Relaxed structures from a DFT study of the aqueous cleavage of the Si-O bond of Si(OH)3-OSi(OSiH3)3 (a cluster model of SiO2) by water (helped by H3PO4); 3 further explicit waters

They can include metastable forms and fragments. Learned potentials proposed many of the starting structures.

The reactants' complex (23 H, 15 O, 1 P and 5 Si atoms, singlet), relaxed in B3LYP-D4 in a continuum of water:
44
pbc="F F F"
O -1.5 1.62 1.892
Si -0.661 2.374 0.71
O -0.517 3.987 0.925
O -1.336 2.081 -0.749
O 0.863 1.833 0.788
Si 2.15 0.878 0.624
O 1.657 -0.674 0.518
Si 2.131 -2.092 -0.214
O 2.997 1.274 -0.689
Si 3.147 2.24 -2.019
O 3.098 1.04 1.925
Si 3.265 0.696 3.531
O -3.99 0.912 1.352
O -2.242 -2.139 0.439
P -2.277 -1.438 -0.959
O -0.806 -1.468 -1.489
O -3.153 -2.38 -1.85
O -2.871 -0.065 -0.952
O 0.244 0.636 -2.498
O -0.699 -1.042 2.17
O -2.336 -4.825 -2.16
H -2.477 1.444 1.754
H -1.309 4.54 0.843
H -1.942 1.291 -0.833
H 2.143 -1.932 -1.683
H 3.497 -2.429 0.254
H 1.181 -3.141 0.206
H 3.22 1.392 -3.228
H 4.406 3.009 -1.881
H 2.003 3.175 -2.102
H 4.623 1.116 3.941
H 2.245 1.441 4.307
H 3.093 -0.76 3.749
H -4.614 1.625 1.148
H -3.747 0.518 0.48
H -1.626 -1.706 1.141
H -0.237 1.35 -2.025
H -2.823 -3.334 -1.958
H -0.426 -0.63 -1.942
H 0.085 0.792 -3.442
H -0.987 -0.101 2.193
H 0.169 -1.013 1.722
H -2.15 -5.248 -1.305
H -1.488 -4.844 -2.634

The products' complex (23 H, 15 O, 1 P and 5 Si atoms, singlet), relaxed in B3LYP-D4 in a continuum of water:
44
pbc="F F F"
O -0.428 -1.285 2.461
Si 1.183 -1.524 2.261
O 1.914 -0.068 2.344
O 1.63 -2.576 3.43
O 0.77 -0.484 -1.096
Si 1.073 1.114 -1.147
O 0.448 1.75 -2.523
Si 0.97 2.241 -4.025
O 0.424 1.886 0.099
Si -0.344 2.919 1.113
O 2.68 1.294 -1.17
Si 4.1 1.329 -0.329
O 1.575 -2.175 0.817
O -3.701 -1.64 0.514
P -2.695 -0.636 -0.152
O -3.633 0.358 -0.891
O -1.693 -1.32 -1.031
O -2.011 0.212 0.982
O -0.639 -3.78 -0.178
O -2.191 -3.261 1.947
O -2.412 2.166 -2.251
H -1.039 -2.068 2.445
H 1.65 0.562 3.031
H 2.537 -2.918 3.434
H 1.825 3.442 -3.884
H 1.738 1.149 -4.668
H -0.239 2.558 -4.815
H -0.474 2.29 2.446
H -1.677 3.273 0.574
H 0.472 4.152 1.235
H 5.135 1.882 -1.23
H 3.955 2.191 0.867
H 4.471 -0.045 0.081
H 1.408 -1.583 0.038
H -2.464 3.009 -1.773
H -3.24 -2.32 1.101
H -1.64 -3.665 1.221
H -0.184 -0.795 -1.107
H 0.222 -3.458 0.153
H -1.029 -2.978 -0.593
H -2.506 -3.983 2.511
H -1.453 1.99 -2.344
H -3.145 1.078 -1.439
H -1.344 -0.286 1.543

An intermediate (23 H, 15 O, 1 P and 5 Si atoms, singlet), relaxed in B3LYP-D4 in a continuum of water:
44
pbc="F F F"
O -3.135 -1.093 0.011
Si -1.368 -0.804 -0.992
O -0.911 -2.317 -0.456
O -2.401 -0.676 -2.28
O 0.082 -0.558 -1.836
Si 1.325 0.448 -1.942
O 2.073 0.208 -3.364
Si 1.897 -0.618 -4.782
O 0.898 2.008 -1.846
Si -0.172 3.158 -1.352
O 2.396 0.137 -0.741
Si 3.482 0.959 0.21
O -2.737 1.397 2.013
O 1.088 -1.531 2.891
P 0.459 -0.128 3.092
O 1.41 0.506 4.191
O -0.974 -0.153 3.51
O 0.707 0.736 1.808
O 1.613 -2.3 0.564
O -1.163 0.476 0.046
O -2.741 -1.961 2.451
H -3.777 -1.663 -0.44
H -1.531 -2.811 0.099
H -1.945 -0.517 -3.12
H 0.547 -0.379 -5.346
H 2.931 -0.124 -5.718
H 2.083 -2.07 -4.546
H -0.147 3.301 0.12
H -1.539 2.832 -1.817
H 0.261 4.434 -1.971
H 3.711 0.154 1.427
H 2.967 2.303 0.548
H 4.753 1.098 -0.541
H -2.144 0.951 2.659
H -2.564 2.344 2.123
H 1.326 -1.837 1.912
H 1.083 1.332 4.587
H -2.098 -1.34 2.872
H 0.716 -2.409 0.159
H 1.999 -1.54 0.084
H -1.891 0.792 0.641
H 0.013 0.628 1.077
H -3.521 -1.953 3.026
H -3.06 -1.419 0.965

An intermediate (23 H, 15 O, 1 P and 5 Si atoms, singlet), relaxed in B3LYP-D4 in a continuum of water:
44
pbc="F F F"
O -0.873 -0.836 1.566
Si 0.74 -1.126 1.101
O 1.929 -0.139 1.737
O 0.926 -2.413 2.28
O 0.501 0.101 -0.198
Si 0.842 1.68 -0.239
O 0.143 2.299 -1.591
Si 0.792 2.767 -3.051
O 0.228 2.47 1.034
Si 0.423 2.728 2.652
O 2.433 1.969 -0.38
Si 3.928 1.322 -0.118
O 1.008 -2.29 -0.109
O -2.943 -2.362 -1.407
P -2.583 -0.912 -1.446
O -3.55 -0.12 -2.389
O -1.127 -0.698 -1.998
O -2.68 -0.177 -0.068
O -0.996 -4.324 2.022
O -1.053 -3.877 -0.475
O -2.748 2.369 -2.213
H -1.205 -1.43 2.255
H 2.406 -0.477 2.506
H 0.921 -2.123 3.203
H 1.539 4.036 -2.887
H 1.7 1.712 -3.558
H -0.339 2.958 -3.983
H -0.182 1.622 3.427
H -0.273 3.994 2.976
H 1.861 2.852 2.982
H 4.862 2.066 -0.997
H 4.345 1.508 1.29
H 3.957 -0.111 -0.485
H 1.189 -1.899 -0.977
H -3.246 2.842 -1.527
H -1.835 -3.313 -0.816
H -0.237 -3.275 -0.444
H -0.45 -0.347 -1.321
H -1.189 -4.115 0.525
H -1.767 -4.043 2.54
H -0.285 -3.65 2.212
H -1.832 2.322 -1.871
H -3.32 0.87 -2.389
H -1.964 -0.429 0.628

An intermediate (23 H, 15 O, 1 P and 5 Si atoms, singlet), relaxed in B3LYP-D4 in a continuum of water:
44
pbc="F F F"
O 1.005 -1.974 2.916
Si 0.824 -0.961 1.527
O 1.783 0.294 2.096
O -0.859 -0.918 1.794
O 0.509 0.093 0.071
Si 0.914 1.648 -0.157
O 0.251 2.093 -1.593
Si 0.672 1.888 -3.189
O 0.262 2.637 0.945
Si 0.192 2.984 2.556
O 2.513 1.868 -0.301
Si 3.98 1.442 0.324
O 1.457 -2.141 0.498
O -3.357 -1.911 -1.628
P -2.576 -0.645 -1.249
O -3.239 0.484 -2.073
O -1.083 -0.857 -1.611
O -2.688 -0.263 0.245
O -0.22 -4.322 0.33
O -2.365 -4.15 -1.254
O -2.454 2.823 -1.475
H 1.872 -2.393 2.999
H 2.15 0.158 2.98
H -1.157 -1.483 2.524
H 1.533 3.013 -3.619
H 1.401 0.608 -3.348
H -0.581 1.874 -3.974
H -0.538 1.927 3.29
H -0.551 4.261 2.677
H 1.551 3.155 3.117
H 4.996 2.056 -0.565
H 4.155 1.977 1.692
H 4.156 -0.027 0.311
H 1.576 -1.841 -0.416
H -2.736 3.08 -0.583
H -2.9 -2.863 -1.455
H -2.08 -4.529 -2.101
H -0.386 -0.465 -0.937
H -1.556 -4.166 -0.664
H 0.394 -3.55 0.394
H -0.475 -4.516 1.245
H -1.48 2.709 -1.42
H -2.951 1.449 -1.823
H -1.915 -0.549 0.904
